When Hf3GaO (space group #63) is calculated with SevenNet-l3i5 (machine-learned potential), the enthalpy of formation is -1.3 eV per atom.
When ZrNb2WN4 (space group #156) is calculated with BLYP (remark: doubtful: it includes the strain energy of another functional's geometry), the enthalpy of formation is -1.1 eV per atom.
We ran BLYP on Zr6N5O (space group #12) (remark: doubtful: it includes the strain energy of another functional's geometry) and found that its enthalpy of formation is -2.0 eV per atom.
When BaMgAu (space group #129) is calculated with DFT (PBEsol), the enthalpy of formation is -0.5 eV per atom.
When HfZr5Sn2Ge (space group #38) is calculated with r2SCAN meta-GGA, the enthalpy of formation is -0.7 eV per atom.
We ran r2SCAN meta-GGA on Ru5Ir6Co (space group #71) and found that its enthalpy of formation is 0.0 eV per atom.
When MgGa2 (space group #139) is calculated with PET-OMat-S (machine-learned potential), the enthalpy of formation is -0.1 eV per atom. Measurements on MgGa2 (phase not stated) find a formation enthalpy of -34.2 kJ/mol (referred to solid Mg and solid Ga).
When MgCoO3 (space group R-3) is calculated with r2SCAN+rVV10 (remark: doubtful: it includes the strain energy of another functional's geometry), the enthalpy of formation is -1.9 eV per atom.
We ran MS-PBEl on Sn3Cd2S5 (space group #12) (remark: doubtful: it includes the strain energy of another functional's geometry) and found that its enthalpy of formation is -0.3 eV per atom.
When In8SeS3 (space group #8) is calculated with HSE06 hybrid DFT, the enthalpy of formation is -0.3 eV per atom.
When SiSn (space group #199) is calculated with r2SCAN+rVV10 (remark: doubtful: it includes the strain energy of another functional's geometry), the enthalpy of formation is 0.4 eV per atom.
We ran DFT (PBEsol) on Co4NiAl5 (space group #123) and found that its enthalpy of formation is -0.6 eV per atom.
When Au3InSbBi (space group #11) is calculated with DFT (PBEsol), the enthalpy of formation is -0.1 eV per atom.
When In2Sb2Se3Te3 (space group #1) is calculated with rVV10, the enthalpy of formation is -0.3 eV per atom.
We ran DFT (PBEsol) on Zn5Pb3Si4 (space group #215) and found that its enthalpy of formation is 0.3 eV per atom.
When Fe2Al (space group #164) is calculated with HSE06 hybrid DFT (remark: doubtful: it includes the strain energy of another functional's geometry), the enthalpy of formation is -0.2 eV per atom.
We ran HSE06 hybrid DFT on Y3FeAg (space group #11) (remark: doubtful: it includes the strain energy of another functional's geometry) and found that its enthalpy of formation is 0.2 eV per atom.
We ran PET-OMAD-S (machine-learned potential) on Pb4STeSe2 (space group #11) and found that its enthalpy of formation is -0.5 eV per atom.
We ran SOGGA on Ba2UMnS5O (space group I4mm) and found that its enthalpy of formation is -1.7 eV per atom.
We ran SCAN+rVV10 on LaPdHg (space group P-62m) (remark: doubtful: it includes the strain energy of another functional's geometry) and found that its enthalpy of formation is -0.8 eV per atom.
We ran r2SCAN meta-GGA on InGaAl4Se6 (space group #8) (remark: doubtful: it includes the strain energy of another functional's geometry) and found that its enthalpy of formation is -0.8 eV per atom.
We ran r2SCAN meta-GGA on LiMnZrS4 (space group #74) and found that its enthalpy of formation is -1.4 eV per atom.
We ran SevenNet-l3i5 (machine-learned potential) on K2MgH4 (space group #139) and found that its enthalpy of formation is -0.2 eV per atom.
We ran DFT (PBEsol) on Y3RuGa3Ge2 (space group P-62m) and found that its enthalpy of formation is -0.8 eV per atom.